compound, symmetry, case, theory, cell volume per atom [A^3/atom]
Ta3NbO6 (tantalum niobium oxide), "P-1, #2", -1.2% uniaxial strain along [100], r²SCAN, 14